Computed values

compound	space group	theory	result
rhombohedral ordered W$_{0.25}$Mo$_{0.75}$Fe$_2$	R3m, rhombohedral	DFT-r2SCAN	volume 12.9 Å³ per atom
monoclinic rubidium silver magnesium bromide (Rb$_2$Ag$_2$MgBr$_6$)	C2/m, monoclinic	r2SCAN+rVV10	electrons per atom (filled shells, Rb 4p) 6.0; band centre from the valence band top (filled shells, Rb 4p) -9.85 eV; electrons per atom (filled shells, Ag 4d) 9.9; band centre from the valence band top (filled shells, Ag 4d) -2.53 eV; electrons per atom (filled shells, Br 4p) 5.7; band centre from the valence band top (filled shells, Br 4p) -1.91 eV